4H-Ge (space group P63/mmc), (0001) surface, 20.0 Å film, hydrogen-capped; DFT (PBEsol); surface energy γ relative to the bulk crystal and gas-phase H2 0.295 J m⁻²
(10-10) ordered Sn0.5Ge0.5 surface (space group P6_3mc), 11.2 Å film, hydrogen-capped; DFT (PBEsol); surface energy γ relative to the bulk crystal and gas-phase H2 0.368 J m⁻²
(0001) ordered Si0.5Ge0.5 surface (space group R-3m), 19.2 Å film, hydrogen-capped; PET-OMat-S (machine-learned potential); surface energy γ relative to the bulk crystal and gas-phase H2 0.209 J m⁻²
(110) β-silicon carbide surface, 9.2 Å film, hydrogen-capped; DFT (PBEsol); surface energy γ relative to the bulk crystal and gas-phase H2 -0.044 J m⁻²